Compound & Space group & Theory & Remark & Theoretical band-gap energy [eV] \\
\hline
ErSmLi$_2$Se$_4$ & P2/m, #10 & HSE06 & 4f levels left out & 2.28 \\
Cs3YSc2Te6 & C2/m & HSE06 & - & 1.67 \\
RuBa$_2$O$_3$ & Immm, #71 & HSE06 & - & 1.25 \\
Au$_2$CsPS$_4$ & I222, #23 & HSE06 & - & 2.65 \\
AlSb2Se2Cl4 & P-1 & HSE06 & - & 1.72 \\
PbSrBr$_2$F$_2$ & P4mm, #99 & HSE06 & - & 4.32 \\
AgSbF$_7$ & Pnma, #62 & HSE06 & - & 2.91 \\
Ir$_2$NiS$_4$ & Fd$\bar{3}$m, #227 & HSE06 & - & 0.61 \\